We ran r2SCAN+rVV10 on the reaction [C2H2N3]* + HfCl4 → Cl* + [C2H2N3]HfCl3 at a full inhibitor layer of 1,2,4-triazole (bound by triazole + OH* → C2H2N3* + H2O; 3.4 per nm²) on amorphous SiO2 with 4.1 OH per nm² (1.45 nm² cell) (remark: not checked against measurements; one patch of a glass that a learned potential made; the slab has a lower form) and found that its reaction energy with the products still adsorbed, referenced to the separated reactants is -0.63 eV and its overall energy change of reaction from isolated reactants to isolated products is 0.23 eV. We ran optB88-vdW//r2SCAN+rVV10 on the reaction PhSH → S* + C6H5* + H* (in which further bonds part too; PhSH = benzenethiol) on bare W(110) (1.13 nm² cell) (remark: not checked against measurements; other bonds change too) and found that its reaction energy with the products still adsorbed, referenced to the separated reactants is -5.71 eV. We ran RPBE//rev-vdW-DF2 on the reaction IrH(PF3)* → IrH* + PF3* on Al/Ir-terminated IrAl(110) (remark: this method puts whole depositions too far uphill) and found that its reaction energy with each species adsorbed separately is 0.40 eV. We ran r2SCAN+rVV10//rev-vdW-DF2 on the dissociation of adsorbed CH<sub>3</sub>CH<sub>2</sub>CH into adsorbed CH<sub>3</sub>CH<sub>2</sub>C and H on the Ni/Si-terminated NiSi(111) surface (remark: not checked against measurements) and found that its reaction energy with each species adsorbed separately is -0.02 eV. When the ligand transfer Cl* + CH3COOH → CH3COO* + HCl, which hands CH3COO to a top Hf atom (originally bonded to 4 O and 3 Cl) on Cl-terminated (-111) surface of monoclinic HfO<sub>2</sub> with 9.2 Cl atoms per nm² (1.31 nm² cell) is calculated with rev-vdW-DF2//r2SCAN+rVV10 (remark: not checked against measurements; a far lower form of the product probably exists; includes the strain of a crowded layer), the energy of the adsorbed product state with respect to the separated reactants is -0.19 eV. We ran RPBE//rev-vdW-DF2 on the reaction RuF3* → RuF2* + F* on Ru(0001) (remark: this method puts whole depositions too far uphill) and found that its reaction energy with each species adsorbed separately is -0.04 eV. We ran rev-vdW-DF2 on the reaction Co(Me-amd)* + O* → Co(CH3NC(CH3)NCH2)* + OH* on Co(0001) (Me-amd: N,N'-dimethylacetamidinate) (remark: this method puts whole depositions too far uphill) and found that its reaction energy with each species adsorbed separately is -0.02 eV. When MoO(OH)F<sub>2</sub>* + H* → MoOF<sub>2</sub>* + H<sub>2</sub>O* on Mo(110) is calculated with r2SCAN+rVV10//rev-vdW-DF2 (remark: this method puts whole depositions too far uphill), the reaction energy with each species adsorbed separately is 1.26 eV. We ran optB88-vdW//rev-vdW-DF2 on *SiBr<sub>3</sub>N(CH<sub>3</sub>)<sub>2</sub> → *N(CH<sub>3</sub>)<sub>2</sub> + *SiBr<sub>3</sub> on the Si-terminated (112) facet of tetragonal-phase MoSi<sub>2</sub> (remark: not checked against measurements) and found that its reaction energy with each species adsorbed separately is -1.01 eV. When the reaction 2 NH* → NH2* + N* on N-terminated ε-TaN(10-11) is calculated with r2SCAN+rVV10//rev-vdW-DF2 (remark: not checked against measurements), the reaction energy with each species adsorbed separately is 0.63 eV. We ran r2SCAN+rVV10//rev-vdW-DF2 on the reaction Al(CH3CH(CH2)CH3)(Me-amd)* → Al(CH3CH(CH2)CH3)* + Me-amd* on Al/Ni-terminated NiAl(110) (Me-amd: N,N'-dimethylacetamidinate) (remark: this method puts whole depositions too far uphill) and found that its reaction energy with each species adsorbed separately is 0.46 eV. We ran HSE06-D3(BJ)//r2SCAN+rVV10 on the reaction [C4H10O3P]* + Mo(PhEt)2 → [C4H10O3P]Mo(PhEt)* + PhEt (Mo(PhEt)2 = bis(ethylbenzene)molybdenum) at a full inhibitor layer of butylphosphonic acid (bound by BuPO3H2 + OH* → PC4H10O3* + H2O; 5.4 per nm²) on a-Al<sub>2</sub>O<sub>3</sub> with an OH site density of 7.2 sites/nm² (1.11 nm² cell) (remark: not checked against measurements; its electronic state is in doubt; one patch of a glass that a learned potential made; the reference layer relaxed to a lower form; the separated products may be too high; the slab has a lower form) and found that its overall energy change of reaction from isolated reactants to isolated products is 2.81 eV. We ran r2SCAN+rVV10//rev-vdW-DF2 on the surface reaction Al(CH<sub>3</sub>)<sub>2</sub>* + TiCl<sub>4</sub>* → Al(CH<sub>3</sub>)<sub>2</sub>Cl* + TiCl<sub>3</sub>* on the Al-terminated γ-TiAl(110) surface (remark: this method puts whole depositions too far uphill; the energy of spin polarization is rev-vdW-DF2's; the slab's lower magnetic state isn't used) and found that its reaction energy with each species adsorbed separately is 0.07 eV. We ran r2SCAN+rVV10//rev-vdW-DF2 on the surface step AlH(CH<sub>3</sub>)<sub>2</sub>Br* + ScBr<sub>2</sub>* → Al(CH<sub>3</sub>)<sub>2</sub>Br* + ScHBr<sub>2</sub>* on the Al/Sc-terminated (111) face of Al<sub>3</sub>Sc (remark: this method puts whole depositions too far uphill) and found that its reaction energy with each species adsorbed separately is -0.15 eV. When the reaction HiPr-amd* → iPr-amd* + H* on Al/Co-terminated CoAl(110) (HiPr-amd: N,N'-diisopropylacetamidine, iPr-amd: N,N'-diisopropylacetamidinate) is calculated with optB88-vdW//rev-vdW-DF2 (remark: not checked against measurements; the program warned about an electronic state), the reaction energy with each species adsorbed separately is -0.63 eV. When the conversion of adsorbed WOF<sub>4</sub> and adsorbed SiCl<sub>3</sub> into adsorbed WOF<sub>3</sub> and adsorbed SiCl<sub>3</sub>F on Si-terminated tetragonal WSi<sub>2</sub>(112) is calculated with r2SCAN+rVV10//rev-vdW-DF2 (remark: this method puts whole depositions too far uphill), the reaction energy with each species adsorbed separately is -1.40 eV.